Simulation summary

* intermediate of the gas-phase ligand exchange WOF4 + Al(N(CH3)2)3 → WO(N(CH3)2)F3 + Al(N(CH3)2)2F, singlet, with both the old and the new bonds: ωB97M-V//ωB97X-D3(BJ) (remark: not checked against measurements) enthalpy relative to the separated reactants at 298 K -187.3 kJ/mol
* reactant adduct in the vapor-phase ligand-exchange step Sn(C₂H₅)Cl₃ + Zn(C₂H₅)₂ → Sn(C₂H₅)₂Cl₂ + Zn(C₂H₅)Cl, singlet: r²SCAN-D4//ωB97X-D3(BJ) (remark: not checked against measurements) enthalpy relative to the separated reactants at 298 K -23.2 kJ/mol
* post-reactive complex for VOCl₃ + Al(C₂H₅)₃ → VO(C₂H₅)Cl₂ + Al(C₂H₅)₂Cl (ligand exchange, gas phase), singlet: PBE0-D3(BJ)//ωB97X-D3(BJ) (remark: not checked against measurements) enthalpy relative to the separated reactants at 298 K -145.7 kJ/mol
* reactant adduct in the vapor-phase protolysis step AlH(CH₃O)(CH₃) + CH₃OH → AlH(CH₃O)₂ + CH₄, singlet: PW6B95-D3(BJ)//ωB97X-D3(BJ) (remark: not checked against measurements) enthalpy relative to the separated reactants at 298 K -81.8 kJ/mol
* product-side complex along the gas-phase abstraction path from Nb(CH₃O)₅ + OH to Nb(CH₃O)₄(HCHO) + H₂O, doublet: ωB97M-V//ωB97X-D3(BJ) (remark: not checked against measurements) enthalpy relative to the separated reactants at 298 K -148.7 kJ/mol
* product complex of the gas-phase protolysis Rh(C2H4)2Cp + CH3CH2OH → Rh(CH3CH2O)(C2H4)2 + CpH, singlet: PBE0-D3(BJ)//ωB97X-D3(BJ) (remark: not checked against measurements) enthalpy relative to the separated reactants at 298 K 104.0 kJ/mol
* reactant complex (RC) of the silylation ReCl₅(g) + SiH₂Cl₂(g) → Re(SiHCl₂)Cl₄(g) + HCl(g), triplet: PW6B95-D3(BJ)//ωB97X-D3(BJ) (ωB97X-V for some structures) (remark: not checked against measurements; strong spin-orbit coupling is left out) enthalpy relative to the separated reactants at 298 K -15.0 kJ/mol
* the reactant complex of the gas-phase oxidative addition CoCl2 + SiH2Cl2 → CoH(SiHCl2)Cl2, quartet: ωB97M-V//ωB97X-D3(BJ) (remark: not checked against measurements) enthalpy relative to the separated reactants at 298 K -37.2 kJ/mol
* pre-reaction complex of the gas-phase oxidative addition Rh(CH₂CHCH₂)(CO) + N₂H₄ → Rh(CH₂CHCH₂)(NH₂)₂(CO), singlet: r²SCAN-D4//ωB97X-D3(BJ) (remark: not checked against measurements) enthalpy relative to the separated reactants at 298 K -130.5 kJ/mol
* reactant complex of the gas-phase protolysis Ir(cod)Cp + HCl → Ir(cod)Cl + CpH, singlet; cod: 1,5-cyclooctadiene: ωB97M-V//ωB97X-D3(BJ) (remark: not checked against measurements) enthalpy relative to the separated reactants at 298 K -30.6 kJ/mol
* reactant complex (RC) for In(CH₃)₃ + CH₃C(O)OH → In(CH₃C(O)O)(CH₃)₂ + CH₄ (protolysis, gas phase), singlet: PBE0-D3(BJ)//ωB97X-D3(BJ) (remark: not checked against measurements) enthalpy relative to the separated reactants at 298 K -51.9 kJ/mol
* intermediate complex in the ligand exchange NbHCl₄ + BH₃ → NbH₂Cl₃ + BH₂Cl in the gas phase, singlet, with both the old and the new bonds: PW6B95-D3(BJ)//ωB97X-D3(BJ) (remark: not checked against measurements) enthalpy relative to the separated reactants at 298 K -85.4 kJ/mol
* the reactant complex of the gas-phase abstraction AlF3 + GeH3 → AlF2 + GeH3F, doublet: r²SCAN-D4//ωB97X-D3(BJ) (remark: not checked against measurements) enthalpy relative to the separated reactants at 298 K -43.4 kJ/mol
* product-side complex in the gas-phase protolytic ligand exchange ScCl₃ + HBr → ScBrCl₂ + HCl, singlet: r²SCAN-D4//ωB97X-D3(BJ) (remark: not checked against measurements) enthalpy relative to the separated reactants at 298 K -60.7 kJ/mol
* reactant complex of the gas-phase ligand exchange NbH3Cp2 + AlH3 → NbH4Cp + AlH2Cp, singlet: PBE0-D3(BJ)//ωB97X-D3(BJ) (remark: not checked against measurements) enthalpy relative to the separated reactants at 298 K -95.4 kJ/mol
* reactant complex of the gas-phase ligand exchange Cu(P(CH3)3)(acac) + Zn(C2H5)2 → Cu(P(CH3)3)(C2H5) + Zn(C2H5)(acac), singlet; acac: acetylacetonate: r²SCAN-D4//ωB97X-D3(BJ) (remark: not checked against measurements) enthalpy relative to the separated reactants at 298 K -70.3 kJ/mol
* intermediate of the gas-phase ligand exchange Ni(acac)2 + Al(CH3)2Cl → Ni(acac)Cl + Al(acac)(CH3)2, triplet, with both the old and the new bonds; acac: acetylacetonate: ωB97M-V//ωB97X-D3(BJ) (remark: not checked against measurements; a ground state's spin is unsure) enthalpy relative to the separated reactants at 298 K -155.2 kJ/mol
* the reactant complex of the gas-phase abstraction Rh(EtCp)(CO)2 + Cl → Rh(cyclo[C(CH2CH2)CHCHCHCH])(CO)2 + HCl, doublet: r²SCAN-D4//ωB97X-D3(BJ) (remark: not checked against measurements) enthalpy relative to the separated reactants at 298 K -153.5 kJ/mol
* an intermediate of the gas-phase ligand exchange Hf(CH3O)4 + AlCl3 → Hf(CH3O)3Cl + Al(CH3O)Cl2, singlet, with both the old and the new bonds: PW6B95-D3(BJ)//ωB97X-D3(BJ) (remark: not checked against measurements) enthalpy relative to the separated reactants at 298 K -193.5 kJ/mol
* product complex of the gas-phase protolysis Ru(acac)3 + HI → Ru(acac)2I + Hacac, doublet; Hacac: acetylacetone (enol), acac: acetylacetonate: PW6B95-D3(BJ)//ωB97X-D3(BJ) (remark: not checked against measurements) enthalpy relative to the separated reactants at 298 K -56.1 kJ/mol
* the reactant complex of the gas-phase protolysis BCl3 + CH3CH2OH → BCl2OCH2CH3 + HCl, singlet: r²SCAN-D4//ωB97X-D3(BJ) (remark: not checked against measurements) enthalpy relative to the separated reactants at 298 K -51.9 kJ/mol
* the reactant complex of the gas-phase protolysis SnCl4 + HN(CH3)2 → Sn(N(CH3)2)Cl3 + HCl, singlet: PW6B95-D3(BJ)//ωB97X-D3(BJ) (remark: not checked against measurements) enthalpy relative to the separated reactants at 298 K -75.4 kJ/mol
* reactant adduct in the vapor-phase ligand-exchange step SiH₃F + BH₃ → SiH₄ + BH₂F, singlet: ωB97M-V//ωB97X-D3(BJ) (remark: not checked against measurements) enthalpy relative to the separated reactants at 298 K -61.9 kJ/mol
* the reactant complex of the gas-phase insertion MoI4 + SiF2 → Mo(SiF2I)I3, triplet: ωB97M-V//ωB97X-D3(BJ) (remark: not checked against measurements) enthalpy relative to the separated reactants at 298 K -15.8 kJ/mol
* the reactant complex of the gas-phase oxidative addition Rh(Me-amd)(CO)2 + Cl2 → Rh(Me-amd)Cl2(CO)2, singlet; Me-amd: N,N'-dimethylacetamidinate: ωB97M-V//ωB97X-D3(BJ) (remark: not checked against measurements) enthalpy relative to the separated reactants at 298 K -25.7 kJ/mol
* reactant complex of the gas-phase protolysis Sc(Me-amd)Cp2 + N2H4 → Sc(NH2NH)Cp2 + HMe-amd, singlet; HMe-amd: N,N'-dimethylacetamidine, Me-amd: N,N'-dimethylacetamidinate: PBE0-D3(BJ)//ωB97X-D3(BJ) (remark: not checked against measurements) enthalpy relative to the separated reactants at 298 K -34.3 kJ/mol
* reactant adduct in the vapor-phase ligand-exchange step Sc(CH₃)₂Br + Al(CH₃)₃ → Sc(CH₃)₃ + Al(CH₃)₂Br, singlet: ωB97M-V//ωB97X-D3(BJ) (remark: not checked against measurements) enthalpy relative to the separated reactants at 298 K -168.2 kJ/mol
* the reactant complex of the gas-phase abstraction Ru(cymene)(chd) + CH3 → Ru(cyclo[C(CH(CH3)2)CHCHC(CH2)CHCH])(chd) + CH4, doublet; chd: 1,3-cyclohexadiene, cymene: p-cymene: r²SCAN-D4//ωB97X-D3(BJ) (remark: not checked against measurements) enthalpy relative to the separated reactants at 298 K -3.5 kJ/mol
* the product complex of the gas-phase ligand exchange Ni(dmap)2 + Si2H6 → NiH(dmap) + CH3N(CH3)CH2CH(CH3)OSiH2SiH3, singlet; dmap: 1-dimethylamino-2-propoxide: PW6B95-D3(BJ)//ωB97X-D3(BJ) (remark: not checked against measurements) enthalpy relative to the separated reactants at 298 K -19.2 kJ/mol
* bound product complex of Pt(acac)2 reacting with SiCl₄ in the gas phase to Pt(acac)Cl and SiCl₃OC(CH₃)(CHC(CH₃)(O)), singlet; acac: acetylacetonate: ωB97M-V//ωB97X-D3(BJ) (remark: not checked against measurements) enthalpy relative to the separated reactants at 298 K -26.2 kJ/mol
* product-side complex in the gas-phase protolytic ligand exchange PtF₆ + CH₃SH → Pt(CH₃S)F₅ + HF, triplet: ωB97M-V//ωB97X-D3(BJ) (remark: not checked against measurements; strong spin-orbit coupling is left out) enthalpy relative to the separated reactants at 298 K -315.0 kJ/mol
* post-reactive complex for NiCl₂ + In(CH₃)₃ → Ni(CH₃)Cl + In(CH₃)₂Cl (ligand exchange, gas phase), triplet: ωB97M-V//ωB97X-D3(BJ) (remark: not checked against measurements) enthalpy relative to the separated reactants at 298 K -151.3 kJ/mol